{"formula": "HCO on CH2CHCH2/Ru(0001) at a precoverage of 2.9 CH2CHCH2/nm²", "case": "slab area 1.02 × 10⁻¹⁴ cm² per cell", "xc": "rev-vdW-DF2", "remark": "an adsorbed state may be short-lived", "q_ads (Bader) [e]": -0.67, "change in work function due to adsorption [eV]": 0.14, "largest harmonic frequency of the adsorbed species [cm⁻¹]": 2820}
{"formula": "OH-functionalized Si(100)-(2×1) with one OH/H pair on each dimer, identically oriented throughout the row", "case": "reaction O-H* + Ti(NMe2)4 → O-Ti(NMe2)3* + HNMe2 (first ligand exchange), simulation box cross-sectional area: 1.18 nm2", "xc": "r2SCAN+rVV10", "remark": "so low a frequency is only rough", "transition-state ν_imag (lower bound) [cm⁻¹]": 46}
{"formula": "reaction CH* → C* + H* on Al-terminated Al3Ti(110) precovered with 10.7 C per nm²", "case": "slab area 1.4 × 10⁻¹⁴ cm² per cell", "xc": "r2SCAN+rVV10//rev-vdW-DF2", "remark": "the same calculation in rev-vdW-DF2 missed its lab check on clean surfaces' barriers; the surface itself rearranges; the layer rearranges into a lower form than its reference; an adsorbed state may be short-lived; the layer has a lower arrangement that the search missed; counts from the reactant's rearranged layer; may include a further rebuilding of the surface", "transition-state energy relative to the adsorbed reactant [eV]": 1.41}
{"formula": "breaking of the Si-N bond of the SiN_x model cluster Si(OH)F2-NHSiH3 by the H3PO4/H3O⁺ pair in water", "case": "associative reaction path, 1 M etchant as a preformed complex, 3 added explicit waters", "xc": "PBE0-D3(BJ)/SMD//B3LYP-D4", "remark": "this method missed its lab check; no saddle was found, so a constrained structure stands in for it", "Gibbs free energy change from the isolated reactants to transition state 3 (silicon–nitrogen bond scission) at 25 °C [kJ/mol]": 20.7}
{"formula": "α-quartz SiO2(10-10) surface with 7.6 vicinal silanols/nm²", "case": "band of the O-H stretch of hydrogen-bonded OH bonded to Si (3 modes per cell) at the reacting site before the step O-H* + HfCl4 → O-HfCl3* + HCl, computational cell 1.3 nm² in area", "xc": "r2SCAN+rVV10", "remark": "such values missed their lab check in r2SCAN+rVV10", "harmonic wave number of the lowest-energy mode in the band [cm⁻¹]": 3406, "max. harmonic freq. in the band [cm⁻¹]": 3420}
{"formula": "Au at the Σ13 (510) symmetric tilt grain boundary about [001] in bcc Mo", "case": "one solute per 0.76 nm² of boundary area", "xc": "RPBE", "remark": "the same calculation in r2SCAN missed its lab check", "segregation energy at the most stable site, relative to a substitutional site in bulk Mo (negative = favorable segregation) [eV]": -1.29}
{"formula": "O vacancy near the interface of orthorhombic HfO2(100) on amorphous SiO2", "case": "o-HfO2, d = 3.0 Å from interface 1, 4 Hf neighbours", "xc": "HSE06", "remark": "one site in one model; this method missed its lab check", "vertical +1 → 0 transition level above the valence band maximum of orthorhombic HfO2 [eV]": 5.27, "reorganization energy in the final charge state, q = +1 → 0 [eV]": 1.12, "vertical 0 → +1 transition level above the valence band maximum of orthorhombic HfO2 [eV]": 2.95, "reorganization energy in the final charge state, q = 0 → +1 [eV]": 1.20, "ΔQ (+1/0) [amu^½ Å]": 4.1}
{"formula": "homogeneous gas-phase protolytic reaction between Ti(CH3O)3I and CH3OH producing Ti(CH3O)4 and HI", "xc": "collision-limit rate theory on PW6B95-D3(BJ)//ωB97X-D3(BJ)", "remark": "the same calculation in ωB97M-V missed its lab check on rates; no saddle was found, and the real rate may be far lower; a second search found a slower path, over a saddle", "decadic logarithm of an upper limit on the reaction rate constant in cm³ per molecule per second at 100 °C in the high-pressure limit": -14.0, "decadic logarithm of an upper limit on the reaction rate constant in cm³ per molecule per second at 200 °C in the high-pressure limit": -13.2, "decadic logarithm of an upper limit on the reaction rate constant in cm³ per molecule per second at 300 °C in the high-pressure limit": -12.7, "decadic logarithm of an upper limit on the reaction rate constant in cm³ per molecule per second at 400 °C in the high-pressure limit": -12.3}
{"formula": "hydroxylated (0001) slab of wurtzite ZnO (bridging OH: 5.6 nm⁻²)", "case": "surface Zn atom (bonded to 4 O; 1.3 Å below the adsorbate-free surface's top heavy atom; one of 2 alike) beside intact adsorbed Cl2, surface coverage 0.92 nm⁻²", "xc": "r2SCAN ΔSCF on r2SCAN+rVV10 geometries", "remark": "its lab check passed, but had no case like this; the slab has an unscreened polarization field; partly dissociated, with a bond stretched by over 18%; the slab's own field lowers the top's lines by roughly 0.2 eV against the substrate's; at best metastable, as a reacted form is lower; a bond of the surface opens", "binding energy offset of the zinc 2p3/2 photoemission peak from the substrate's own peak [eV]": 0.63, "Zn 2p3/2 CLS in the initial-state approximation, relative to the substrate peak [eV]": 0.39}
{"formula": "the gas-phase dissociative electron attachment e⁻ + MgCl(NHtBu) → MgCl + NHtBu⁻", "xc": "CCSD(T)//ωB97X-D3(BJ)", "remark": "not checked against measurements", "0 K thermochemical threshold energy [eV]": 2.58}
{"formula": "molybdenum phosphide (MoP)", "sg": "P-6m2, no. 187", "case": "Os diffusion by exchange with a vacancy, Mo-substitutional, in a pair with V_Mo, rich limits at Δμi = 0 or zero vacancy formation energy, whichever is reached first, without other compounds", "xc": "PBEsol on r2SCAN geometries", "remark": "the same calculation in r2SCAN missed its lab check; a structure wasn't relaxed in its final electronic state; diffusion in real samples may be far faster", "Ea for diffusion, equilibrium cv, Mo-rich [eV]": 6.32, "Ea for diffusion, equilibrium cv, P-rich [eV]": 4.79}
{"formula": "bare GaN(10-10)", "case": "Cl atom (bonded to Ti, and to Ga of the surface; one of 4 alike) of intact adsorbed TiCl4, coverage 1.01 per nm²", "xc": "r2SCAN+rVV10", "remark": "partly dissociated, with a bond stretched by over 18%", "Cl–Ti bond length [angstrom]": 2.55, "Cl(adsorbate)-Ga(surface) bond distance [angstrom]": 2.38, "height h above the top non-H atom of the adsorbate-free slab [angstrom]": 2.0}
{"formula": "reaction Co(EtCp)2(g) + 14 HCOOH(g) → Co(s) + 28 CO(g) + 23 H2(g)", "xc": "ωB97M(2) with measured sublimation enthalpies", "remark": "the same calculation in ωB97M-V missed its lab check", "ΔH(298 K) of reaction [eV]": 22.73}
{"formula": "HI on the Si-terminated (10-12) surface of NbSi2 precovered with 7.8 F/nm²", "case": "slab area 1.53 × 10⁻¹⁴ cm² per cell", "xc": "r2SCAN+rVV10//rev-vdW-DF2", "remark": "the same calculation in rev-vdW-DF2 missed its lab check on clean surfaces; the surface itself rearranges; the layer rearranges into a lower form than its reference", "adsorption energy (negative values indicate binding) [eV]": -0.59, "adsorption energy difference from the bare surface (positive if weaker) [eV]": -0.20}
{"formula": "OH adsorbed on bare Au(111)", "case": "coverage 0.86 per nm², intact", "xc": "r2SCAN+rVV10", "remark": "this method missed its lab check; the real surface's reconstruction is left out", "E_ads (negative for stable adsorption) [eV]": -2.09}
{"formula": "amorphous indium zinc oxide with an atomic In:Zn ratio of 2:1", "case": "O atom (neighbours In at 2.18 Å (which has 6 O), In at 2.18 Å (5 O), In at 2.19 Å (6 O), In at 2.30 Å (6 O)), undefected host, quenched structure no. 1, broadening width 1 eV, energies corrected to reproduce the experimental peak in ZnO", "xc": "LAK with a full core hole on r2SCAN geometries", "remark": "such values missed their lab check; a learned potential made the glass", "oxygen K-edge photoabsorption onset (defined by σ reaching 0.25 Mb) [eV]": 531.83, "spectral centroid Ec of the oxygen K-edge absorption in the range 528 to 548 eV [eV]": 537.97, "O K-edge XANES peak energy (peak 1 of 2) [eV]": 533.7, "O K-edge XAS peak position (peak 2 of 2) [eV]": 538.2}
{"formula": "amorphous InGaZnO_x (In/Ga/Zn molar ratio 2/1/2)", "case": "Ga atom (bonded to 5 O; to 4 O without the defect; 3.01 Å from the defect) at an O vacancy (charge +2; the missing O was bonded to 2 In, 1 Ga and 1 Zn; nearest metals Ga at 2.1 Å, Zn at 2.4 Å, In at 2.4 Å, In at 2.7 Å and Ga at 3.0 Å)", "xc": "LAK on r2SCAN geometries", "remark": "such values missed their lab check; a learned potential made the glass; includes a lasting rearrangement of the glass", "⁷¹Ga QCC (C_Q) [MHz]": -13.4}
{"formula": "fluorinated hexagonal La2O3(0001), with 15.0 F per nm²", "case": "band of the antisymmetric La-O stretch of O bonded to three La (one mode per cell), 1.2 nm² cell", "xc": "PBEsol", "remark": "not checked against measurements; one of several forms of this termination; rough, from few k-points", "in-plane IR intensity per cell (x + y) [km/mol]": 55}
{"formula": "monoclinic hafnium oxide", "sg": "P21/c, no. 14", "case": "Ti-for-Hf substitution adjacent to Li in an interstitial position, lowest-energy structure taken separately for each charge", "xc": "DD-r2SCAN", "remark": "not checked against measurements", "lowest of the three principal elastic dipole components, charge +1, Fermi level pinned to the VBM (positive = lattice dilation) [eV]": -11.2, "middle eigenvalue of the elastic dipole tensor, charge state +1, EF at the valence band maximum (positive for lattice expansion) [eV]": -0.9, "largest elastic dipole eigenvalue at charge +1, Fermi energy at the valence-band maximum (positive if the lattice expands) [eV]": 1.0}
{"formula": "rutile germanium dioxide", "case": "Al-for-Ge substitution adjacent to a Si-for-Ge substitution, charge 0, spin 1/2, about Cs symmetry, nucleus: O with 1 Si at 1.78 Å and 2 Ge at 1.89 to 1.95 Å, 2.54 Å from the atom with the most spin, mean of 2 alike", "xc": "HSE06", "p-projected spin magnetization within the atom's PAW sphere [electrons]": 0.026}
{"formula": "ordered Hf0.5Zr0.5O2", "sg": "Pc, no. 7", "case": "Mg-for-Hf substitution adjacent to a missing O atom, O position, neighbour shell 2 Hf + 1 Zr averaging 2.11 Å, spin moment 0 μB at q = +2, 1 μB at q = +1", "xc": "HISS", "remark": "one charge is never the lowest (negative U)", "ΔQ (+2/+1) [amu^½ Å]": 6.47, "largest atomic displacement between the +2 and +1 charge states [angstrom]": 0.86}
{"formula": "amorphous indium gallium oxide with an atomic In:Ga ratio of 1:2", "case": "In atom (with a share of the trapped electrons; neighbours O at 2.15, 2.21, 2.22 and 2.33 Å; nearest metal Ga at 2.58 Å; 1.54 Å from the defect) at an O vacancy with one H 3.6 Å away (charge -1; as H on metal; the missing O was bonded to 1 In and 2 Ga; the metals nearest to the vacant site are In at 1.5 Å, Ga at 1.7 Å, In at 2.5 Å, Ga at 3.0 Å and Ga at 3.3 Å)", "xc": "r2SCAN ΔSCF", "remark": "not checked against measurements; a learned potential made the glass; metals trap two of the electrons, and in HSE06 such forms are almost never as stable as charge +1; without the cell's charged background, about 0.2 eV higher per unit of positive charge", "In 3d chemical shift in binding energy, referenced to the average of all In sites in the defect-free film [eV]": -0.32}
{"formula": "β-Si3N4(0001) with 6.0 NH2 and 6.0 NH per nm²", "case": "Ta atom (in a molecule with no bond to the surface; bonded to 4 N) of intact adsorbed Ta(NtBu)(NEt2)3, coverage 0.67 per nm²", "xc": "HSE06 ΔSCF on r2SCAN+rVV10 geometries", "remark": "not checked against measurements; less sure for a transition metal in a compound", "core-level Ta 4f7/2 binding-energy shift (relative to Ta bonded to 4 N in gaseous Ta(NtBu)(NEt2)3) [eV]": -0.57}
{"formula": "dissociation of adsorbed CHCCHCHCHCCH into adsorbed CHCCHCHCHCC and H on Rh(100)", "xc": "rev-vdW-DF2", "breaking C-H bond distance at the TS [angstrom]": 1.58, "modulus of the imaginary harmonic frequency of the transition structure on a rigid slab [cm⁻¹]": 800, "transition-state net Bader charge of the adsorbate [e]": -0.79, "ΔE_ZPE‡ for the forward reaction [eV]": -0.14}